We ran r²SCAN on EuKF4 in No. 62 and found that its magnetisation is 0.80 T.
We ran r²SCAN on YCo4Sb2 in P42/mnm and found that its magnetisation is 0.63 T and its spin polarisation at Fermi level is -46 %.
When Co2Ni7Pt2 in C2/m is calculated with r²SCAN, the magnetisation is 0.90 T and the spin polarisation at Fermi level is -75 %.
When ZrNi4Au in F-43m is calculated with r²SCAN, the magnetisation is 0.093 T and the spin polarisation at Fermi level is -23 %.
We ran r²SCAN on MgFe4Pt5 in P4/mmm and found that its magnetisation is 1.18 T and its spin polarisation at Fermi level is -55 %.
When Ti6NbAl5 in Cmmm is calculated with r²SCAN, the magnetisation is 0.037 T and the spin polarisation at Fermi level is 19 %.
We ran r2SCAN+rVV10 on AgNpCl6 in R-3 and found that its magnetisation is 0.11 T.
When ZnEuLaRaO5 in No. 69 is calculated with r²SCAN, the magnetisation is 0.51 T.